Computed values

CaCdHf2O6 (Pmc21); hybrid DFT (HSE06); calculated VBM–CBM gap: 4.84 eV